| crystal | symmetry | theory | result |
|---|---|---|---|
| La3FeBr3 | P21/m | r2SCAN+rVV10 | density 5.36 g/cm³; energy above competing phases 63 meV/atom; cohesive energy 4.46 eV/atom |
| Ca3Ag2Zn2P4 | P-3m1, no. 164 | r2SCAN+rVV10 | density 4.46 g/cm³; energy above competing phases 47 meV/atom; cohesive energy 3.59 eV/atom; states at Fermi level 0.04 per eV per atom |